DFT-LDA run on Ga6AlAs4Sb3 (Cm, no. 8), neutral point defect Ga_{As} (site 1 of 4), 42-atom cell (remark: doubtful) finished: net spin magnetisation per cell = 0.000 μB
r2SCAN meta-GGA run on AlSb (F-43m), Na substituting for Al, 1 in 16 (remark: doubtful: the moment doesn't fit the electron count, so bands are partly filled on this k-mesh) finished: net spin magnetisation per cell = 0.889 μB, largest on-site spin moment = 0.076 μB
DFT (PBEsol) run on BaSb2B2O7 (R32, no. 155), point defect Ge_{Sb}, 1 in 8 finished: net spin magnetisation per cell = 1 μB, largest on-site spin moment = 0.113 μB
r2SCAN+rVV10 run on Ba2TiO4 (P21/c), Lu substituting for Ba (8-fold site), 1 in 8 finished: net spin magnetisation per cell = 1 μB, largest on-site spin moment = 0.376 μB
r2SCAN meta-GGA run on ferropseudobrookite (iron dititanate), point defect N_{O} (next to 1 Fe and 3 Ti), 1 in 30 finished: net spin magnetisation per cell = 25 μB, largest on-site spin moment = 3.676 μB
r2SCAN meta-GGA run on Li5NbO5 (C2/c), neutral Li-on-Nb antisite, 44-atom cell finished: net spin magnetisation per cell = 4 μB, largest on-site spin moment = 0.771 μB
DFT (PBEsol) run on pyroxene-type BiGaO3, point defect Hf_{Bi}, 1 in 8 finished: net spin magnetisation per cell = 1 μB, largest on-site spin moment = 0.104 μB
HSE06 hybrid DFT run on lanthanum cobaltite (Pnma, no. 62), point defect Cl_{O} (site 1 of 2), 8.33% Cl finished: net spin magnetisation per cell = 7 μB, largest on-site spin moment = 2.877 μB
r2SCAN meta-GGA run on indium vanadate-V, point defect Br_{O} (2-fold site), 1 in 16 finished: net spin magnetisation per cell = 1 μB, largest on-site spin moment = 0.797 μB
DFT-LDA run on gallium vanadate (Pnc2, no. 30), point defect Si_{Ga}, 25% Si finished: net spin magnetisation per cell = 1 μB, largest on-site spin moment = 0.657 μB
r2SCAN+rVV10 run on Na2NiFeF7 weberite, point defect In_{Ni}, 1 in 4 (remark: not the ground state) finished: net spin magnetisation per cell = 25 μB, largest on-site spin moment = 4.048 μB
DFT-LDA run on LiAg2NbSe4 (P-42m), neutral Nb vacancy, 32-atom cell (remark: doubtful) finished: net spin magnetisation per cell = 0.087 μB, largest on-site spin moment = 0.008 μB
r2SCAN+rVV10 run on Rb2CuTaSe4 (P-1), Cd substituting for Cu, 1 in 4 finished: net spin magnetisation per cell = 1 μB, largest on-site spin moment = 0.236 μB
HLE16 run on Ga5Al3Se4S4 (P3m1, no. 156), neutral point defect Ga_{S} (site 2 of 4), 48-atom cell finished: net spin magnetisation per cell = 1.003 μB, largest on-site spin moment = 0.202 μB
HSE06 hybrid DFT run on Ga5Al2As5Sb2 (Cm, no. 8), neutral point defect V_{Sb} (next to 3 Al and 1 Ga), 42-atom cell (remark: doubtful) finished: net spin magnetisation per cell = 0.500 μB, largest on-site spin moment = 0.081 μB
SOGGA11 run on KCdSbCl6 (P312, no. 149), neutral point defect Sb_{i}, 27-atom cell finished: net spin magnetisation per cell = 1 μB, largest on-site spin moment = 0.242 μB
HSE06 hybrid DFT run on Ag2Cu2TiS4 (I-42m, no. 121), point defect Sb_{S}, 1 in 16 (remark: doubtful) finished: net spin magnetisation per cell = 0.002 μB, largest on-site spin moment = 0.001 μB
DFT (PBEsol) run on β-cristobalite silica (I-42d, no. 122), point defect Nb_{Si}, 1 in 16 finished: net spin magnetisation per cell = 1 μB
r2SCAN+D4 run on Rb2Sb2Al2O7 (P-3m1), Cl substituting for O (5-fold site), 1 in 14 finished: net spin magnetisation per cell = 1 μB, largest on-site spin moment = 0.307 μB
DFT (PBEsol) run on LiFeCl4 (I-4, no. 82), point defect Cd_{Li}, 1 in 5 finished: net spin magnetisation per cell = 24 μB, largest on-site spin moment = 3.658 μB
r2SCAN meta-GGA run on RbCaH2F (P4/mmm, no. 123), point defect Sb_{Ca}, 1 in 6 finished: net spin magnetisation per cell = 0.998 μB, largest on-site spin moment = 0.249 μB
DFT (PBEsol) run on KTcCl3 (Cc, no. 9), neutral point defect V_{K} (site 1 of 2), 40-atom cell finished: net spin magnetisation per cell = 0.998 μB, largest on-site spin moment = 0.398 μB
r2SCAN meta-GGA run on ScCr2AlS6 (R3, no. 146), neutral point defect V_{Cr} (site 2 of 2), 30-atom cell finished: net spin magnetisation per cell = 12 μB, largest on-site spin moment = 2.901 μB
r2SCAN meta-GGA run on 6H-zinc sulfide, point defect As_{Zn} (site 2 of 3), 1 in 24 finished: net spin magnetisation per cell = 1 μB, largest on-site spin moment = 0.384 μB
DFT (PBEsol) run on IGZO (R3m, no. 160), point defect Be_{In}, 1 in 4 (remark: doubtful) finished: net spin magnetisation per cell = 0.756 μB, largest on-site spin moment = 0.119 μB
DFT (PBEsol) run on MgH4O2At2 (C2/m, no. 12), neutral point defect V_{At}, 36-atom cell (remark: doubtful: the moment doesn't fit the electron count, so bands are partly filled on this k-mesh) finished: net spin magnetisation per cell = 0.778 μB, largest on-site spin moment = 0.042 μB
MS1 run on Cs2Li2ThSe4 (C2/m), neutral Li-on-Se antisite (3-fold site), 27-atom cell finished: net spin magnetisation per cell = 1.003 μB, largest on-site spin moment = 0.245 μB
r2SCAN meta-GGA run on cadmium stannate (Pbam, no. 55), point defect Ca_{Sn}, 1 in 4 finished: net spin magnetisation per cell = 2 μB, largest on-site spin moment = 0.243 μB
mTASK run on Y2HfO5 (C2/c), neutral Y vacancy, 32-atom cell finished: net spin magnetisation per cell = 3 μB, largest on-site spin moment = 0.747 μB
HSE06 hybrid DFT run on InGa5P3As3 (P3m1, no. 156), point defect Zn_{In}, 1 in 4 (remark: doubtful) finished: net spin magnetisation per cell = 0.000 μB, largest on-site spin moment = 0.000 μB
DFT (PBEsol) run on GdH2O2Cl (P21/m, no. 11), point defect Hf_{Gd}, 1 in 4 finished: net spin magnetisation per cell = 20 μB, largest on-site spin moment = 6.705 μB
SCAN run on LiYPo2 (R-3m, no. 166), neutral point defect V_{Y}, 28-atom cell (remark: doubtful: the moment doesn't fit the electron count, so bands are partly filled on this k-mesh) finished: net spin magnetisation per cell = 1.685 μB, largest on-site spin moment = 0.126 μB